IrFe2 (Cmcm), (010) facet, 13.2 Å slab by PET-OMat-S (machine-learned potential) (remark: not the ground state) => γ_surf 1.90 J m⁻²
Ni3Sb2As2 (P2_1/c), (010) facet, 12.7 Å slab by PET-OMat-S (machine-learned potential) => γ_surf 0.73 J m⁻²
Sc4Ru2PdGa (R-3m), (11-20) surface, 4.5 Å film by r²SCAN => γ_surf 1.48 J m⁻²
NbRbCl6 (R-3), (11-20) facet, 9.4 Å slab by GGA-PBEsol => γ_surf 0.02 J m⁻²
AuLiH2 (R-3m), (10-10) facet, 9.1 Å slab by PET-OMat-S (machine-learned potential) => γ_surf 0.44 J m⁻²
CuNi3 (R-3m), (11-20) facet, 3.7 Å slab by HSE (remark: doubtful: it includes the strain energy of another functional's geometry) => γ_surf 1.67 J m⁻²
TaYN2O (Pmc2_1), (010) facet, 12.2 Å slab by vdW-DF3-opt2 (remark: doubtful: it includes the strain energy of another functional's geometry) => γ_surf 1.06 J m⁻²
GaLa3O (C2/m), (110) facet, 12.4 Å slab by DFT-LDA (remark: doubtful: it includes the strain energy of another functional's geometry) => γ_surf 0.96 J m⁻²
Pb4S3Se (P2_1/m), (001) facet, 11.9 Å slab by MS0 (remark: doubtful: it includes the strain energy of another functional's geometry) => γ_surf 0.17 J m⁻²
CuFeZr3 (C2/m), (100) facet, 3.9 Å slab by EAM (force field) => γ_surf 2.33 J m⁻²
La6CSb2 (Fm-3m), (111) surface, 5.8 Å film by mBEEF (remark: doubtful: it includes the strain energy of another functional's geometry) => γ_surf 0.58 J m⁻²
SnZrScC (P-6m2), (11-20) facet, 6.7 Å slab by HSE03 (remark: doubtful: it includes the strain energy of another functional's geometry) => γ_surf 1.84 J m⁻²
SnGeTe3 (Ima2), (010) facet, 6.3 Å slab by MACE-MPA-0 (machine-learned potential) => γ_surf 0.08 J m⁻²
Zn3Mg6Sr2 (P-62m), (10-10) facet, 14.7 Å slab by HSE12s (remark: doubtful: it includes the strain energy of another functional's geometry) => γ_surf 0.64 J m⁻²
SnSc5Te5 (C2/m), (100) facet, 12.2 Å slab by WC (remark: doubtful: it includes the strain energy of another functional's geometry) => γ_surf 1.12 J m⁻²
AgBa2SbO6 (I4/m), (100) facet, 5.6 Å slab by MS0 (remark: doubtful: it includes the strain energy of another functional's geometry) => γ_surf 0.88 J m⁻²
PuK2Cl6 (C2/m), (001) facet, 12.0 Å slab by HISS (remark: doubtful: it includes the strain energy of another functional's geometry) => γ_surf 0.08 J m⁻²
CrN (P6_3/mmc), (11-20) facet, 6.6 Å slab by r²SCAN (remark: doubtful: it includes the strain energy of another functional's geometry) => γ_surf 2.30 J m⁻²
MoRu3Si2 (P4/mmm), (110) surface, 8.1 Å film by GGA-PBEsol => γ_surf 2.48 J m⁻²
ZrInSb2 (Amm2), (010) surface, 7.9 Å film by r²SCAN => γ_surf 0.82 J m⁻²
Pd2Ti (I4/mmm), (001) facet, 17.2 Å slab by MACE-MPA-0 (machine-learned potential) => γ_surf 1.40 J m⁻²
Sn2Ge3C (P3m1), (11-20) facet, 3.9 Å slab by GGA-PBEsol => γ_surf 0.64 J m⁻²
Cu2Pt2Co (R3m), (11-20) facet, 4.0 Å slab by HSE (remark: doubtful: it includes the strain energy of another functional's geometry) => γ_surf 1.79 J m⁻²
Pd7Mo (I4/mmm), (100) facet, 9.7 Å slab by MEAM (force field) => γ_surf 1.82 J m⁻²
SrNbIr (P4/nmm), (100) surface, 6.8 Å film by r²SCAN+D3(BJ) => γ_surf 1.62 J m⁻²
Cu2Ba3Si4 (C2/m), (110) facet, 7.7 Å slab by GGA-PBEsol => γ_surf 0.81 J m⁻²
SnAg2BeSe4 (I-4), (100) facet, 5.9 Å slab by PET-OMat-S (machine-learned potential) => γ_surf 0.43 J m⁻²
Co5NbSc4 (P4/mmm), (110) facet, 8.7 Å slab by HISS (remark: doubtful: it includes the strain energy of another functional's geometry) => γ_surf 1.91 J m⁻²
InPd2BaGe (P4/nmm), (100) facet, 4.5 Å slab by r²SCAN+D3(BJ)-ATM => γ_surf 0.87 J m⁻²
Ca2Ti2SnO8 (C2/m), (110) surface, 5.3 Å film by GGA-PBEsol => γ_surf 0.85 J m⁻²
V3W (Cmcm), (001) surface, 8.5 Å film by r²SCAN => γ_surf 2.85 J m⁻²
AlRh2Ta (I4/mmm), (100) facet, 8.1 Å slab by r²SCAN => γ_surf 2.49 J m⁻²